Computed values

With PBEsol, we obtain for Cs2SiGeH6 in #6 (remark: without LO-TO splitting) a highest zone-center phonon of 1873 cm⁻¹.
With r2SCAN, we obtain for barium cobalt antimonide (BaCo2Sb2) in #139 a formation energy of -0.37 eV per atom.
Calculations on zirconium rhodium germanide (Zr4RhGe) in #97 with PBEsol yield a phonon-limited resistivity at 300 K of 96.7 μΩ cm.
Calculations on zinc lead phosphide (ZnPbP2) in #122 with PET-OMAD-S (machine-learned potential) yield a volume of 23.5 Å³ per atom.
Calculations on Ca4MgCdPd4 in C2/m with HSE06 yield a density of states within about 0.4 eV of the Fermi level of 0.355 states/eV per atom and an energy of mixing from Ca2MgPd2 and Ca2CdPd2 in the Immm structure of 0.083 meV/atom.
With PET-OMat-S (machine-learned potential), we obtain for the V-Pd compound V2Pd in #69 a formation energy of -0.16 eV per atom.
With HSE06, we obtain for Ga3Al3B2As8 in #160 a calculated band gap of 0.87 eV.
With HSE06, we obtain for Au2TiAl in Fm-3m (on the lattice of Zr2TiAl) (remark: without LO-TO splitting) a highest zone-center phonon of 113 cm⁻¹.